DFT-HSE06 predicts that MgSe (magnesium selenide) [R3m] has a volume of 26.4 Å3/atom.
DFT-r2SCAN predicts that InCuZnMgS4 [I-4] has a volume of 21.1 Å3/atom.
HISS predicts that NbZr3N4 [I4/mmm] has a volume of 11.5 Å3/atom.
BEEF-vdW gives In2As2STe5 [R3m] a volume of 30.2 Å3/atom.